{"formula": "H:Si(001)-2×1", "case": "gain peak (mostly the scissor of BH2 bonded to two Ge) in the infrared difference spectrum (after less before, reacting groups only, field normal to the surface, 20 cm-1 line width) of the step BH3(g) + H* → BH2* + H2(g) (at a surface Ge atom next to Ge), 2.4 nm² cell", "xc": "r2SCAN+rVV10", "remark": "the product may have lower forms", "harmonic wavenumber [cm-1]": 1087}
{"formula": "aqueous [Ti(C2H3O3)(OH)3(H2O)]", "case": "distorted octahedral, singlet, ligand bound by 1 alcohol OH and 1 carboxyl O, protonated at coordinated alcohol O; ligand, in any protonation state: glycolate", "xc": "B3LYP-D4/C-PCM with no outer waters", "bond length from Ti to the ligand's carboxyl O [Å]": 2.016, "bond length from Ti to the ligand's alcohol OH [Å]": 2.213, "shortest bond length from Ti to hydroxide [Å]": 1.832, "longest bond length from Ti to hydroxide [Å]": 1.838, "bond length from Ti to water [Å]": 2.292}
{"formula": "clean W(110) surface", "case": "reaction Hf(NMe2)4 → C8H23HfN4* + H* (by C-H scission; Hf(NMe2)4 = tetrakis(dimethylamido)hafnium) at a full inhibitor layer of HCOOH (bound by HCOOH → CHO2* + ½ H2; 7.4 per nm²), 1.48 nm² cell", "xc": "r2SCAN+rVV10", "remark": "the inhibitors move aside, over an unknown barrier", "reacting C-H distance at the transition state [Å]": 1.42, "reacting H-W distance at the transition state [Å]": 2.00, "reacting C-W distance at the transition state [Å]": 3.34}
{"formula": "amorphous SiO2 with 4.1 OH per nm²", "case": "reaction Mo(MeCp)(CO)2(NO) → Mo(MeCp)(CO)(NO)* + CO (Mo(MeCp)(CO)2(NO) = dicarbonyl(methylcyclopentadienyl)(nitrosyl)molybdenum), 1.45 nm² cell, gas at 10 Pa", "xc": "transition-state theory on rev-vdW-DF2//r2SCAN+rVV10", "remark": "this method missed its lab check on sticking probabilities; a lower path may exist; one patch of a glass that a learned potential made; the slab has a lower form; with estimated vibrations", "log10 of the rate constant of the reaction from the adsorbed state in s⁻¹ (250 °C)": -4.9}
{"formula": "CH₃C(CH)O on Ru(0001)", "xc": "rev-vdW-DF2", "shortest bond from adsorbate C to surface Ru [Å]": 2.13, "shortest bond from adsorbate O to surface Ru [Å]": 2.08, "longest C-H bond length within the adsorbate [Å]": 1.11, "longest C-C bond length within the adsorbate [Å]": 1.50, "C-O bond length within the adsorbate [Å]": 1.28}
{"formula": "the gas-phase reaction Ge(CF3)4 → Ge(CF3)3 + CF3", "xc": "PBE0-D3(BJ)", "bond dissociation enthalpy at 298 K [kJ/mol]": 286.4, "reaction entropy at 298 K and 1 bar [J/(mol K)]": 202}
{"formula": "otherwise hydrogen-terminated Si(110) surface", "case": "reaction SiH2Cl2(g) → SiH2Cl* + Cl* (dissociative adsorption) at two bonded surface atoms (bare Ge and bare Ge), 1.25 nm² cell", "xc": "r2SCAN+rVV10", "remark": "not checked against measurements", "adsorption energy before reaction (negative if bound) [eV]": -0.37, "reaction energy (from the separated reactants to the product) [eV]": -1.63}
{"formula": "a-Si₃N₄ with 4.3 NH₂/nm² and 4.3 NH/nm²", "case": "B atom (bonded to 3 Cl, and to N of the surface) of intact adsorbed BCl3, coverage 0.86 per nm²", "xc": "PBEsol ΔSCF on r2SCAN+rVV10 geometries", "remark": "not checked against measurements; one small patch, and a learned potential made the glass; the surface is metastable, as it has a lower form", "core-level B 1s binding-energy shift (relative to B bonded to 3 Cl in gaseous BCl3) [eV]": -3.61}
{"formula": "amorphous In-Ga-Zn oxide (In:Ga:Zn = 5:1:6)", "case": "In atom (bonded to 6 O at 2.10 to 2.35 Å) (the lower in coupling of 2 such), defect-free, quenched sample 2", "xc": "LAK on r2SCAN geometries", "remark": "such values missed their lab check, which had only other elements; a learned potential made the glass", "quadrupole coupling C_Q of ¹¹⁵In [MHz]": 189}
{"formula": "VSi2", "sg": "P6222", "case": "(10-10) surface, outer planes as cut: Si2/V/Si2/Si at depths of 0.0/0.6/1.3/1.9 Å", "xc": "r2SCAN+rVV10//rev-vdW-DF2", "remark": "not checked against measurements", "surface energy (at mid-range chemical potentials) [J/m2]": 2.64}
{"formula": "the first intermediate in the aqueous cleavage of the Si-Si bond of SiH2(OH)-SiF3 (a cluster model of silicon) by F⁻", "case": "3 further explicit waters, etchant at 1 mol/L, associative path; at this point: adduct", "xc": "B3LYP-D4/C-PCM", "Si-Si distance (bond to the leaving group) [Å]": 2.574, "Si-F distance (new bond) [Å]": 1.715, "angle between the new bond and the bond to the leaving group [degrees]": 177}
{"formula": "In₃AlAs₄", "sg": "P4̄3m", "case": "substitutional tantalum impurity at the aluminum site, an ordered alloy, with the pure elements as reservoirs", "xc": "rev-vdW-DF2 with HSE06 band edges", "remark": "not checked against measurements", "formation energy with Fermi level in mid gap [eV]": 2.18, "most stable charge with Fermi level in mid gap [e]": 2}
{"formula": "gas-phase dissociative electron attachment e⁻ + SnCl(NMe2)2 → SnCl(NMe2) + NMe2⁻", "xc": "PBE0-D3(BJ)//ωB97X-D3(BJ)", "remark": "not checked against measurements", "thermochemical threshold energy at 0 K [eV]": 0.30}
{"formula": "free-standing monolayer 2H-MoSe2", "xc": "HSE06 hybrid DFT", "remark": "such values missed their lab check", "valence band maximum relative to the vacuum level [eV]": -5.72}
{"formula": "5-layer stack of WSe2 in AbA BcB CbC BcB AbA stacking", "case": "sites lettered from the bottom, anions in capitals", "xc": "HSE06 on r2SCAN+rVV10 geometries", "remark": "not checked against measurements", "mean electrostatic potential at layer 2's atoms minus layer 1's (from the bottom) [mV]": -36.4, "mean electrostatic potential at layer 3's atoms minus layer 2's (from the bottom) [mV]": -0.4, "mean electrostatic potential at layer 4's atoms minus layer 3's (from the bottom) [mV]": 0.4, "mean electrostatic potential at layer 5's atoms minus layer 4's (from the bottom) [mV]": 36.4}
{"formula": "perovskite PbTiO3", "case": "(001) film at +2% biaxial strain, space group Amm2", "xc": "r2SCAN+rVV10", "remark": "not checked against measurements", "effective coordination number of Ti": 4.6, "largest displacement of Ti from its ideal site [Å]": 0.31, "largest displacement of O from its ideal site [Å]": 0.03}
{"formula": "Ti in place of one Rh atom 0.7 Å below the stepped Rh(211) surface", "xc": "rev-vdW-DF2", "remark": "this method missed its lab check on pure metals", "substitution energy (Ti taken from solid Ti, Rh returned to solid Rh) [eV]": -2.48, "segregation energy (from the like site 4.5 Å deep, negative if this site is favored) [eV]": -0.23}
{"formula": "O-vacancy defect near the interface of an amorphous Al₂O₃ film on amorphous InGa₃Zn₂O₈", "case": "1.9 Å into the amorphous Al2O3 from interface 2, total charge +1, reaction: H in the O vacancy → the vacancy + H on a nearby anion", "xc": "r2SCAN + harmonic transition-state theory", "remark": "one path at one site in one model; only H's modes are counted; no tunnelling; not checked against measurements", "kinetic isotope effect on the forward rate, hydrogen over deuterium (at 125 °C)": 2.0, "kinetic isotope effect on the forward rate, hydrogen over deuterium (at 400 °C)": 1.6, "kinetic isotope effect on the reverse rate, hydrogen over deuterium (at 125 °C)": 4.7, "kinetic isotope effect on the reverse rate, hydrogen over deuterium (at 400 °C)": 2.6}
{"formula": "alpha-Ga₂O₃", "sg": "R3̄c", "case": "hydrogen at an interstitial site, charge +1, no free-carrier scattering, 1e20 defects/cm³, averaged over directions", "xc": "PBEsol (partly with r2SCAN force constants) + T-matrix and Boltzmann transport", "remark": "the same calculation in r2SCAN missed its lab check on dopants that give free carriers; the defect's scattering is probably a little low", "lattice thermal conductivity at 300 K (with only the defect's force-constant change, as if it had no mass) [W/(m K)]": 14.4}
{"formula": "[Cu(H₂O)₆]²⁺ + C₂H₂N₃⁻ = [Cu(C₂H₂N₃)(H₂O)₅]⁺ + H₂O (aqueous)", "case": "ligand, in any protonation state: 1,2,4-triazole", "xc": "ωB97M-V/C-PCM//B3LYP-D4 with no outer waters", "remark": "the same calculation in ωB97M-V/SMD missed its lab check", "log10 of the binding constant at 25 °C": 15.9}
{"formula": "Si-O scission by HF (aqueous, HSQ cluster model SiH(OH)₂-OSiH₃)", "case": "3 further explicit waters, etchant at 1 mol/L, associative path", "xc": "PBE0-D3(BJ)/SMD//B3LYP-D4", "remark": "this method missed its lab check", "Gibbs energy barrier at 25 °C (largest rise from the reactants or any minimum reached first) [kJ/mol]": 55.6, "log10 of the Eyring rate per bond in s⁻¹ (25 °C, 1 mol/L of etchant)": 3.1}
{"formula": "4H-SiC", "case": "pair made of nitrogen at an interstitial site and a substitutional phosphorus impurity at the carbon site, 4H polytype, charge 0, on the C site with 4 Si at 1.88 to 1.90 Å", "xc": "r2SCAN meta-GGA", "remark": "such values missed their lab check", "initial-state C 1s binding-energy shift from the perfect crystal (one atom 2.0 Å from the defect's centre) [eV]": -0.01, "initial-state C 1s binding-energy shift from the perfect crystal (one atom 2.5 Å from the defect's centre) [eV]": -0.37, "initial-state C 1s binding-energy shift from the perfect crystal (one atom 2.6 Å from the defect's centre) [eV]": -0.57, "initial-state C 1s binding-energy shift from the perfect crystal (one atom 3.5 Å from the defect's centre) [eV]": 0.08, "initial-state C 1s binding-energy shift from the perfect crystal (one atom 3.8 Å from the defect's centre) [eV]": -0.41, "initial-state C 1s binding-energy shift from the perfect crystal (one atom 4.1 Å from the defect's centre, the lower in value of 2 sorts there) [eV]": -0.23}
{"formula": "O_i defect in amorphous In-Ga-Zn oxide, cation ratio In:Ga:Zn = 1:3:2", "case": "at a site where it rests at charge 0 as a peroxide ion, with O bonded to Ga at 1.87 Å, Zn at 2.06 Å, Zn at 2.44 Å, and O bonded to Zn at 1.94 Å, Zn at 1.99 Å", "xc": "r2SCAN meta-GGA", "remark": "a learned potential made the glass; not checked against measurements, and a related check on crystals missed; a single hole may be bound too weakly; one site in one model", "transition level below conduction band (0/-1) [eV]": 0.65, "transition level below conduction band (-1/-2) [eV]": 1.16, "transition level above valence band (0/-1) [eV]": 1.06, "transition level above valence band (-1/-2) [eV]": 0.54}
{"formula": "second transition state in the aqueous cleavage of the Ti-N bond of Ti(OOH)(OH)2-NHTi(OH)3 (a cluster model of titanium nitride in peroxide) by F⁻", "case": "3 further explicit waters, etchant at 1 mol/L, a path on which the metal first binds the new group; at this point: Ti-N breaks", "xc": "ωB97M-V/SMD//B3LYP-D4", "Ti-N Wiberg bond order (bond to the leaving group)": 0.07, "intrinsic atomic orbital charge on the central Ti [e]": 1.41, "intrinsic atomic orbital charge on the leaving N [e]": -0.90}